| Crystal | Space group | Case | Theory | ¹⁴N isotropic hyperfine coupling constant [MHz] | Dipolar hyperfine coupling T of ¹⁴N (A∥ = A_iso + 2T) [MHz] | Quadrupolar coupling constant C_Q for nitrogen-14 [MHz] | Voronoi atomic spin population ρ [electrons] |
|---|---|---|---|---|---|---|---|
| wurtzite AlN | P63mc | Sc on Al's site next to a vacancy of N, charge -1, spin 1, about Cs symmetry, nucleus: N with 4 Al at 1.87 to 1.93 Å, 3.56 Å from the atom with the most spin, mean of 4 alike | PBEsol on HSE06 geometries | 10.6 | 1.15 | -0.17 | 0.056 |